DFT results

* bare Co(0001) slab, surface Co atom (bonded to 9 Co, and to C of the adsorbate; 0.1 Å above the adsorbate-free surface's top heavy atom; one of 3 alike) beside reacted GaEt3 (split into C4H10Ga (on Co) and C2H5 (on Co)), coverage 1.19 per nm²: PBEsol ΔSCF on r2SCAN+rVV10 geometries (remark: its lab check passed, but had no case like this; other products may be lower; about the mean of a spin-split line) Co 2p3/2 chemical shift referenced to the substrate's own Co 2p3/2 line -0.13 eV